DFT results

LaHfSbO6 (P312), (11-20) in-plane biaxial strain of -0.5% / r2SCAN / calculated VBM–CBM gap: 4.1 eV
ordered Ga0.5Al0.5P0.5Sb0.5 (Pmc21), fixed GaAlAsSb cell / HSE06 / calculated VBM–CBM gap: 0.8 eV
La2NiSb (Pnma) / r2SCAN / calculated VBM–CBM gap: 0.0 eV
Al8SiCN4S2 (Amm2), uniaxial [100] strain of -4.5%, laterally clamped / MS0 / calculated VBM–CBM gap: 0.0 eV
ordered InSe0.5S0.5 (P21/m) / rev-vdW-DF2 / calculated VBM–CBM gap: 0.4 eV
Cd2Zn4S5Te (P3) / HSE06 / calculated VBM–CBM gap: 2.7 eV
La2AuCu (Pmc21) / HSE06 / calculated VBM–CBM gap: 0.0 eV
Sc3Au2Al2Zn2 (Cm) / optB88-vdW / calculated VBM–CBM gap: 0.0 eV